Calculations on an F atom (bonded to 3 La of the surface; F-surface La 2.46 to 2.59 Å) of reacted XeF2 (split into Xe (on La) and 2 × F (on La)) on clean hexagonal La₂O₃(0001) (θ = 0.83 nm⁻²) with r²SCAN on r²SCAN+rVV10 geometries (remark: other products may be lower; a little less sure, as it converged slowly) yield a final-state Bader charge of F, including the core-hole charge of -0.03 e and an adsorbate's uptake of Bader electrons in response to core ionisation (overstates the charge transfer) of 0.19.
Calculations on an F atom (bonded to C; one of 6 alike) of intact adsorbed hexafluoroacetylacetone (enol) on clean InP(110) slab (θ = 0.68 nm⁻²) with r²SCAN on r²SCAN+rVV10 geometries yield a net Bader charge of the fluorine atom in the ground state of -0.67 e, a final-state Bader charge of F, including the core-hole charge of 0.06 e, an adsorbate's uptake of Bader electrons in response to core ionisation (overstates the charge transfer) of 0.18 and a max–min spread in initial-state F 1s chemical shifts among like atoms of 0.42 eV.
Calculations on fluorine at an interstitial site in AlTi₂C [#194] (most favorable position, F surrounded by 3 Al and 2 Ti atoms) with r2SCAN meta-GGA yield a partial charge on fluorine from Bader analysis of -1.03 e and a F Bader volume of 11.0 Å³.
With r2SCAN meta-GGA, we obtain for F migration by the interstitial mechanism in ZrB2 [P6/mmm] (at the highest saddle for diffusion within the (001) plane, F next to 2 B) a partial charge on fluorine from Bader analysis of -0.98 e and a F Bader volume of 7.5 Å³.
Calculations on an F atom (bonded to N; one of 3 alike) of intact adsorbed NF3 on adsorbate-free Co(0001) (θ = 1.19 nm⁻²) with r²SCAN on r²SCAN+rVV10 geometries (remark: at best metastable, as a reacted form is lower) yield a net Bader charge of the fluorine atom in the ground state of -0.30 e, a final-state Bader charge of F, including the core-hole charge of 0.10 e, a local spin moment ms(F) in the ground state of -0.01 μB, a F local magnetic moment (spin part, with core hole) of -0.14 μB and an adsorbate's uptake of Bader electrons in response to core ionisation (overstates the charge transfer) of 0.86.
Calculations on the complex formed by a fluorine-for-sulfur substitution and a tantalum-for-molybdenum substitution in 2H-MoS₂ (2H polytype, at the measured lattice, charge 0, atom: F with 1 Ta at 2.19 Å, 2 Mo at 2.22 to 2.23 Å and 1 S at 2.81 Å, part of the defect) with r2SCAN meta-GGA yield a net Bader charge on F in the ground state of -0.73 e.
With r²SCAN on r²SCAN+rVV10 geometries, we obtain for an F atom (in F5Mo; bonded to Mo, and to Y of the surface) of reacted MoF6 (split into F5Mo (on O and Y) and F (on Y)) on clean (111) facet of bixbyite-structured Y₂O₃ (θ = 0.52 nm⁻²) (remark: other products may be lower; less sure, as electrons probably drifted into a level that the hole pulls down) a final-state Bader charge of F, including the core-hole charge of 0.01 e and an adsorbate's uptake of Bader electrons in response to core ionisation (overstates the charge transfer) of 0.33.
With r2SCAN meta-GGA, we obtain for the complex formed by an aluminum-for-hafnium substitution and a fluorine-for-oxygen substitution in ZrHfO₄ [#7] (polar orthorhombic phase, Hf and Zr in alternate (001) planes, charge -2, on the O site with 2 Hf at 2.04 to 2.13 Å and 1 Zr at 2.17 Å, atom: F with 1 Al at 1.92 Å, 1 Hf at 2.37 Å and 1 Zr at 2.63 Å, part of the defect) a net Bader charge on F in the ground state of -0.87 e.
Calculations on a surface F atom (bonded to Al; 0.1 Å below the adsorbate-free surface's top heavy atom; one of 3 alike) beside reacted HBr (split into Br (on Al) and H (on F)) on AlN(0001), with three F for every four top Al atoms (coverage 1.00 per nm²) with r²SCAN on r²SCAN+rVV10 geometries (remark: the slab has an unscreened polarization field; other products may be lower) yield a net Bader charge of the fluorine atom in the ground state of -0.86 e, a final-state Bader charge of F, including the core-hole charge of -0.01 e and a max–min spread in initial-state F 1s chemical shifts among like atoms of 0.16 eV.
With r2SCAN meta-GGA, we obtain for the complex formed by a fluorine-for-oxygen substitution and an oxygen-site vacancy in rutile TiO₂ (charge +3, atom: F with 3 Ti at 2.07 to 2.17 Å and 3 O at 2.59 to 2.65 Å, part of the defect) a net Bader charge on F in the ground state of -0.78 e.
With r²SCAN on r²SCAN+rVV10 geometries, we obtain for an F atom (in F5W; bonded to W; F-W 1.83 Å; one of 2 alike) of reacted WF6 (split into F5W (on In and O) and F (on In)) on clean (111) facet of bixbyite-structured In₂O₃ (θ = 0.56 nm⁻²) (remark: other products may be lower) a net Bader charge of the fluorine atom in the ground state of -0.57 e.
Calculations on F on O's site next to F on O's site in α-quartz GeO2 [P3121] (charge 0, atom: F with 1 Ge at 1.78 Å, part of the defect) with r2SCAN meta-GGA yield a net Bader charge on F in the ground state of -0.77 e.
With r2SCAN meta-GGA, we obtain for the complex formed by a chlorine-for-oxygen substitution and a fluorine-for-oxygen substitution in alpha-Al₂O₃ (charge -2, atom: F with 3 Al at 1.78 to 2.25 Å and 2 O at 2.09 to 2.17 Å, part of the defect) (remark: leaves out electrons in basins with no nucleus) a net Bader charge on F in the ground state of -0.95 e.
With r²SCAN on r²SCAN+rVV10 geometries, we obtain for an F atom (in F2N; bonded to N; one of 2 alike) of reacted NF3 (split into F2N (on Pd) and F (on Pd)) on adsorbate-free Pd(111) (θ = 0.95 nm⁻²) (remark: other products may be lower) a net Bader charge of the fluorine atom in the ground state of -0.35 e, a final-state Bader charge of F, including the core-hole charge of 0.12 e and an adsorbate's uptake of Bader electrons in response to core ionisation (overstates the charge transfer) of 0.64.
Calculations on an F atom (bonded to W; F-W 1.84 Å; one of 2 alike) of intact adsorbed WF6 on clean GaN(101̄0) slab (θ = 1.01 nm⁻²) with r²SCAN on r²SCAN+rVV10 geometries (remark: partly dissociated, with a bond stretched by over 18%; less sure, as electrons probably drifted into a level that the hole pulls down) yield a final-state Bader charge of F, including the core-hole charge of 0.05 e and an adsorbate's uptake of Bader electrons in response to core ionisation (overstates the charge transfer) of 0.36.
With r2SCAN meta-GGA, we obtain for fluorine at an interstitial site in NbN [#187] (most favorable position, F surrounded by 3 Nb and 6 N atoms) a partial charge on fluorine from Bader analysis of -0.72 e and a F Bader volume of 6.6 Å³.
With r²SCAN on r²SCAN+rVV10 geometries, we obtain for an F atom (bonded to 3 Ta of the surface; one of 2 alike) of reacted MoF6 (split into F4Mo (on Ta) and 2 × F (on Ta)) on bare θ-TaN(0001), ending in Ta (coverage 1.12 per nm²) (remark: the surface is metastable, as it has a lower form; other products may be lower) a net Bader charge of the fluorine atom in the ground state of -0.75 e, a final-state Bader charge of F, including the core-hole charge of -0.07 e, an adsorbate's uptake of Bader electrons in response to core ionisation (overstates the charge transfer) of 0.41 and a max–min spread in initial-state F 1s chemical shifts among like atoms of 0.13 eV.
Calculations on an F atom (bonded to 3 Zn of the surface) of the adsorbed product of the step WF5* → WF4* + F* (earlier: WF6 dissociates at its bond to F) on clean (101̄0) surface of wurtzite ZnO (θ = 0.75 nm⁻²) with r²SCAN on r²SCAN+rVV10 geometries (remark: the product may have lower forms) yield a net Bader charge of the fluorine atom in the ground state of -0.77 e, a final-state Bader charge of F, including the core-hole charge of -0.05 e and an adsorbate's uptake of Bader electrons in response to core ionisation (overstates the charge transfer) of 0.20.
With r²SCAN on r²SCAN+rVV10 geometries, we obtain for a surface F atom (bonded to Hf; 0.5 Å below the adsorbate-free surface's top heavy atom) beside intact adsorbed ZnEt2 on F-terminated m-HfO₂(1̄11) (18.3 F nm⁻²) (θ = 0.76 nm⁻²) (remark: the surface is metastable, as it has a lower form; a bond of the surface opens) a net Bader charge of the fluorine atom in the ground state of -0.68 e and a final-state Bader charge of F, including the core-hole charge of 0.05 e.